First-principles data

Compound  System  Theory  Remark  Transition-state energy relative to the neutral site plus a free H atom [eV]  Final-state total energy relative to the neutral site and atomic H in vacuum [eV]
V_O near the SiO₂/Si₀.₅Ge₀.₅(001) interface, Si₀.₅Ge₀.₅ strained to Si  5.7 Å into the amorphous SiO2 from interface 1, total charge 0, reaction: Si-Si + a free H atom → Si• + H-Si, or a bridge of H  r2SCAN  one path at one site in one model; not checked against measurements  -0.09  -1.79